V13Al3 (Amm2) | DFT-r2SCAN | average Bader charge of V 0.07 e | average Bader charge of Al -0.31 e
Ba4Rh3ZrO12 (R-3m) | DFT-r2SCAN | electronic DOS at the Fermi energy 0.34 per eV per atom
La3SeS2 (P-3m1) | r2SCAN+rVV10 | bare conduction-electron plasma energy Ep 4.84 eV | lowest plasmon excitation energy 11.67 eV | Q_LSP (−ε′/ε″) at 633 nm 1.3 | solar absorptance at zero transmittance 39 % | luminous transmittance of a 10 nm thick film 77 % | hyperbolic bandwidth 0.00 eV
VCrNiPt (Pmmm) | DFT-r2SCAN | compression modulus 182 GPa
Pd3AgAu4 (I4/mmm) | DFT-r2SCAN | formation energy -0.1 eV/atom
copper (Cu) | DFT-r2SCAN | compression modulus 163 GPa; vs measured: bulk modulus = 140 GPa (cold-drawn)
AuInSe2 (P-1) | DFT-HSE06 | calculated band-gap energy 1.6 eV
ordered Rb0.5K0.5Te (P-62m) | r2SCAN+rVV10 | calculated direct gap Eg^dir 1.22 eV | calculated E_gap with SO coupling 0.31 eV
PbHg2O2(SO4) (P-1) | DFT-r2SCAN | Pb 6s orbital occupancy per atom 1.9 | centre of gravity of the occupied Pb 6s states with respect to the top of the valence band -5.01 eV | Pb 6p orbital occupancy per atom 0.8 | centre of gravity of the occupied Pb 6p states with respect to the top of the valence band -3.59 eV | Hg 5d orbital occupancy per atom 9.7 | centre of gravity of the occupied Hg 5d states with respect to the top of the valence band -5.39 eV
6H-plumbous iodide (P3m1) | r2SCAN+rVV10 | E(VB) − E(VB−1) 0.08 eV
BSCCO-2212 (Sr2CaBi2Cu2O8) (Ccc2) | r2SCAN+rVV10 | magnitude of the Cu spin magnetic moment with spin-orbit coupling 0.46 Bohr magnetons
BiSbS3 (Pnma), antimony-121 Mössbauer spectra | r2SCAN+rVV10 | δIS (Sb, rel. to InSb) -6.39 mm/s | Sb quadrupole interaction eQV_zz 9.19 mm/s | Vzz(Sb) -21.0 ×10²¹ V/m² | Sb-site field-gradient asymmetry parameter 0.03
YF3 (Pm-3m) | DFT-HSE06 | calculated direct gap Eg^dir 9.69 eV | calculated E_gap with SO coupling 9.25 eV
C22H32Na2O16 (P-1) | r2SCAN+rVV10 | elastic stiffness constant C24 5.1 GPa | elastic stiffness constant C25 1.8 GPa | elastic stiffness constant C26 9.6 GPa | elastic stiffness constant C34 0.3 GPa | elastic stiffness constant C35 1.5 GPa | elastic stiffness constant C36 2.4 GPa
RhPd2Be3 (P4/mmm) | DFT-r2SCAN | mean Rh Bader volume 20.4 Å^3 | mean Pd Bader volume 19.1 Å^3 | mean Be Bader volume 2.3 Å^3
Co(IO3)2·4H2O (P21/c) | r2SCAN+rVV10 | average Bader charge of Co 1.46 e | average Bader charge of H 0.64 e | average Bader charge of I 2.68 e | average Bader charge of O -1.19 e
ZrAu4Ga2 (R-3m) | DFT-r2SCAN | bare conduction-electron plasma energy Ep 5.18 eV | smallest principal Drude plasma energy ħω_p 4.55 eV | lowest plasmon excitation energy 12.26 eV | Q_LSP (−ε′/ε″) at 633 nm 0.39 | solar absorptance at zero transmittance 34 % | luminous transmittance of a 10 nm thick film 29 %
ZnGeP2 (P-4m2) | r2SCAN shifted to the HSE06 gap | ordinary refractive index at 589 nm 3.55 | RI at 589 nm (along c) 3.60; vs measured: ZnGeP2 (I-42d): refractive index = 3.2324 (at 1064 nm, in the basal plane), refractive index = 3.28 (single crystal, at 1060 nm, along c, 293 K)
Cu2F5 (P-1) | DFT-r2SCAN | mean Cu Bader volume 8.4 Å^3 | mean F Bader volume 13.0 Å^3
CaPd9Sn2 (P4/mmm) | DFT-r2SCAN | Drude plasma frequency 2.86 eV | square root of the mean-square Fermi velocity 3.20 ×10⁵ m/s | ρλ 22.3 ×10⁻¹⁶ Ω m² | plasma frequency along the direction where it is lowest 2.61 eV | largest principal value of ωp 2.98 eV | ρλ along the most favorable axis 21.8 ×10⁻¹⁶ Ω m²
TiTa2Sb (Ama2) | DFT-r2SCAN | elastic stiffness constant C11 293 GPa | elastic stiffness constant C12 122 GPa | elastic stiffness constant C13 127 GPa | elastic stiffness constant C22 242 GPa | elastic stiffness constant C23 140 GPa | elastic stiffness constant C33 239 GPa
ZrTaGa (Ima2) | DFT-r2SCAN | bare conduction-electron plasma energy Ep 3.13 eV | smallest principal Drude plasma energy ħω_p 2.69 eV | lowest plasmon excitation energy 17.73 eV | solar absorptance at zero transmittance 44 % | luminous transmittance of a 10 nm thick film 23 % | hyperbolic bandwidth 0.00 eV
KPt2S3 (R-3m) | r2SCAN shifted to the HSE06 gap | static refractive index n(0) 2.73 | high-frequency relative permittivity 7.47 | index of refraction at 589 nm 3.21 | Δn (long-wavelength limit) 0.627 | birefringence value (Δn) at λ = 589 nm 0.808 | direct absorption edge (α = 1 μm⁻¹) 2.15 eV
Tl3BiPu3Se8 (R-3m) | r2SCAN+rVV10 | magnetic moment per atom 0.0 μB/atom
HfCr2 (Cmcm) | DFT-r2SCAN | Hf 5d partial density of states at the Fermi level per eV per Hf atom 0.42 | Cr 3d partial density of states at the Fermi level per eV per Cr atom 0.62
Y6ZnSe4 (Cmcm) | r2SCAN+rVV10 | formation energy -1.6 eV/atom
Cu(HSeO3)2·2H2O (P21/c) | r2SCAN+rVV10 | shear modulus 18.0 GPa | modulus of elasticity 45.5 GPa | Poisson's coefficient ν 0.26 | density ρ 3.46 g cm⁻³ | B 31.4 GPa | AU 0.59
LiIrB (Fddd) | DFT-r2SCAN | average Bader charge of Li 0.87 e | average Bader charge of Ir -0.91 e | average Bader charge of B 0.05 e
YSnOSe2 (P4/nmm) | r2SCAN+rVV10 | N(EF) including spin-orbit coupling 0.12 per eV per atom
TlPuO4 (P21/c) | r2SCAN+U | Pu 5f orbital occupancy per atom 4.8 | centre of gravity of the occupied Pu 5f states with respect to the top of the valence band -1.72 eV | O 2p orbital occupancy per atom 4.4 | centre of gravity of the occupied O 2p states with respect to the top of the valence band -2.30 eV
CaMn5I12 (C2/m) | r2SCAN+U+rVV10 | formation energy -1.0 eV/atom
BaNi6B4 (P-3m1) | DFT-r2SCAN | optical reflectivity R at 450 nm 40 % | optical reflectivity R at 550 nm 47 % | optical reflectivity R at 633 nm 48 % | optical reflectivity R at 650 nm 48 %